First-principles data

* interstitial H near the interface of HfO2/SiO2 on Si(110), 0.1 Å into the Si from interface 1, the upper (110) face of Si against SiO2, bonded to 1 O at charge +1, bonded to 1 Si at charge -1, Fermi level at the VBM of Si, against H2 molecules: HISS (remark: one site in one model; not checked against measurements) formation energy (charge -1) 2.42 eV
* Hf(NH)F2 on Hf/N-terminated HfN(100): RPBE//rev-vdW-DF2 (remark: the same calculation in rev-vdW-DF2 missed its lab check) formation energy (against Hf(s), HF(g), NH3(g) and H2(g)) -4.90 eV
* cyclo-C(O)CCHCHCHCCHCH adsorbed on Rh(100): r2SCAN+rVV10//rev-vdW-DF2 (remark: the same calculation in rev-vdW-DF2 missed its lab check) formation energy (against H2O(g), CH4(g) and H2(g)) 8.99 eV
* adsorbed Si(CH3)(OC(CH3)(CHC(CH3)(O))) on platinum (111): RPBE//rev-vdW-DF2 (remark: the same calculation in rev-vdW-DF2 missed its lab check) formation energy (against CH4(g), SiH4(g), H2O(g) and H2(g)) 5.07 eV
* H_i near the a-SiO2/1L-MoS2 interface, 0.4 Å into the monolayer MoS2 from interface 1, bonded to 1 O at charge +1, bonded to 1 S at charge -1, Fermi level at the VBM of monolayer MoS2, against H2 molecules: r2SCAN+rVV10 (remark: one site in one model; includes a wider rearrangement of the stack; its depth differs with its charge; not checked against measurements) formation energy (charge +1) 0.02 eV
* adsorbed cyclic CCCCCHCH on the Ti5Si3(0001) surface exposing both Si and Ti: optB88-vdW//rev-vdW-DF2 (remark: the same calculation in rev-vdW-DF2 missed its lab check; the program warned about an electronic state) formation energy (against CH4(g) and H2(g)) 7.09 eV
* Si occupying one C site near the interface between (1-100)-oriented 4H-SiC and its SiO2 overlayer, 0.2 Å into the amorphous SiO2 from interface 2, at a site bonded to 1 O + 3 Si, Fermi level at the VBM of 4H-SiC, against Si and graphite: r2SCAN (remark: one site in one model; not checked against measurements) formation energy (charge +2) 0.11 eV, formation energy (charge 0) 0.19 eV, formation energy (charge -1) 3.20 eV, formation energy (charge -2) 6.63 eV
* SiH3SiHSiH3_ad on the CoSi(100) facet terminated by both Co and Si and already bearing CO at a surface density of 3.4 nm⁻², 1.17 nm² cell: rev-vdW-DF2 (remark: this method missed its lab check on clean surfaces; an adsorbate has partly split) formation energy (against SiH4(g) and H2(g)) -3.07 eV, change in adsorption energy from the clean surface (positive if weaker) 0.43 eV
* H interstitial in amorphous In-Si-O (In:Si = 5:1), mean over sites, Fermi level at the conduction band minimum, against ½H2: HISS (remark: a learned potential made the glass; not checked against measurements) formation energy (charge +1) -0.70 eV, formation energy (charge -1, counting only the hydride at -1) 0.81 eV
* cyclo-CH2CH2CHCHCH adsorbed on Ir(100): r2SCAN+rVV10//rev-vdW-DF2 (remark: the same calculation in rev-vdW-DF2 missed its lab check) formation energy (against CH4(g) and H2(g)) 3.45 eV
* interstitial O near the interface of SiO2 on the polar faces of GaN, 0.2 Å into the GaN from interface 1, the Ga face, (0001), of GaN against SiO2, bonded to 4 Ga at charge +2, bonded to 3 Ga at charge -2, Fermi level at the VBM of GaN, against O2 molecules: HSE06 (remark: one site in one model; not checked against measurements) formation energy (charge 0) 0.21 eV
* interstitial H near the interface of Si3N4 on the polar faces of Al0.25Ga0.75N, 0.1 Å into the amorphous Si3N4 from interface 2, the N face, (000-1), of Al0.25Ga0.75N against Si3N4, bonded to 1 N at charge +1, bonded to 1 Si at charge -1, Fermi level at the VBM of Al0.25Ga0.75N, against H2 molecules: HISS (remark: one site in one model; the H stays a proton, with its electrons on the stack's own atoms; not checked against measurements) formation energy (charge 0) 1.54 eV
* self-trapped holes (a peroxide at charge +2) in amorphous In-Ga-Zn oxide (In:Ga:Zn = 2:3:1), on atoms within a few Å of an O site at the top of the valence band, originally bonded to Ga at 1.90 Å, Zn at 1.96 Å, In at 2.09 Å, Fermi level at the conduction band minimum, against the perfect film: HSE06 (relaxed in HSE06) (remark: a learned potential made the glass; not checked against measurements, and a related check on crystals missed; one site in one model) formation energy (charge +2) 3.18 eV
* CH3CH(CH3)NC(CH3)N_ad on the NiAl(110) facet terminated by both Al and Ni in the presence of 12.8 preadsorbed aluminum atoms per nm², 0.94 nm² cell: rev-vdW-DF2 (remark: this method missed its lab check on clean surfaces; the surface itself rearranges) formation energy (against CH4(g), NH3(g) and H2(g)) 2.63 eV, change in adsorption energy from the clean surface (positive if weaker) -0.84 eV
* O interstitial in amorphous Ga-Zn-O (Ga:Zn = 1:1), at a site where it rests at charge 0 as a peroxide ion, with O bonded to Ga at 1.93 Å, Zn at 2.02 Å, and O bonded to Zn at 1.96 Å, Zn at 1.96 Å, Fermi level at the conduction band minimum, against ½O2: r2SCAN (remark: a learned potential made the glass; not checked against measurements, and a related check on crystals missed; one site in one model; may include the glass's own relaxation) formation energy (charge 0) 1.21 eV, formation energy (charge -2) -1.19 eV
* near-interfacial O_i defect in an a-HfO2/a-InGaZnO4 stack, 0.7 Å into the amorphous InGaZnO4 from interface 2, bonded to 1 Hf + 1 In + 1 O at charge +1, bonded to 2 Hf + 1 In at charge -2, Fermi level at the VBM of amorphous InGaZnO4, against O2 molecules: r2SCAN (remark: one site in one model; the defect moves or rebonds away from this site; not checked against measurements) formation energy (charge -2) 3.29 eV
* N on O's site near the interface of Al2O3 on Al0.25Ga0.75N(0001), 2.8 Å into the amorphous Al2O3 from interface 1, the Ga face, (0001), of Al0.25Ga0.75N against Al2O3, at a site bonded to 4 Al, Fermi level at the VBM of Al0.25Ga0.75N, against N2 molecules and O2 molecules: r2SCAN (remark: one site in one model; not checked against measurements) formation energy (charge +3) 4.04 eV, formation energy (charge +2) 3.96 eV, formation energy (charge 0) 5.62 eV, formation energy (charge -1) 5.98 eV
* Zr(CH3CH(CH2)CH3)Br3 adsorbed on Al-terminated D023-ZrAl3(110): RPBE//rev-vdW-DF2 (remark: the same calculation in rev-vdW-DF2 missed its lab check) formation energy (against Zr(s), HBr(g), CH4(g) and H2(g)) -1.77 eV
* CH3CHOH on (CH3)3CN/Mo(110) at a precoverage of 2.9 (CH3)3CN/nm², 1.75 nm² cell: rev-vdW-DF2 (remark: this method missed its lab check on clean surfaces) formation energy (against CH4(g), H2O(g) and H2(g)) 1.36 eV
* Al(N(CH3)2)2 adsorbed on Al-terminated θ-CuAl2(001) precovered with 13.7 O per nm², 1.46 nm² cell: r2SCAN+rVV10//rev-vdW-DF2 (remark: the same calculation in rev-vdW-DF2 missed its lab check on clean surfaces; the surface itself rearranges; the layer rearranges into a lower form than its reference; may include a further rebuilding of the surface) formation energy (against Al(s), CH4(g), NH3(g) and H2(g)) 0.66 eV, change in adsorption energy from the clean surface (positive if weaker) -1.31 eV
* oxygen vacancy near the GeO2/Ge(110) interface, 4.4 Å into the amorphous GeO2 from interface 1, at a site bonded to 2 Ge, Fermi level at the VBM of Ge, against O2 molecules: HSE06 (remark: one site in one model; not checked against measurements) formation energy (charge +2) 3.94 eV, formation energy (charge +1) 4.04 eV, formation energy (charge 0) 2.90 eV
* adsorbed CHCHCCC on the Al/Cu-terminated (001) facet of the η2 phase of CuAl (lattice parameters a > c > b): rev-vdW-DF2 (remark: this method missed its lab check) formation energy (against CH4(g) and H2(g)) 7.56 eV
* Ni(CO) adsorbed on Ni-terminated δ-Ni2Si(100) (axes b < a < c) precovered with 15.3 Si per nm², 1.05 nm² cell: r2SCAN+rVV10//rev-vdW-DF2 (remark: the same calculation in rev-vdW-DF2 missed its lab check on clean surfaces) formation energy (against Ni(s), CH4(g), H2O(g) and H2(g)) 1.19 eV, change in adsorption energy from the clean surface (positive if weaker) -0.01 eV
* an O vacancy near the interface of amorphous La2O3 on amorphous SiO2, 1.5 Å into the amorphous La2O3 from interface 2, at a site bonded to 4 La, Fermi level at the VBM of amorphous La2O3, against O2 molecules: r2SCAN (remark: one site in one model; a nearby site is lower; a lower state of another sort isn't counted; not converged with the cell's size; not checked against measurements) formation energy (charge +1) 3.52 eV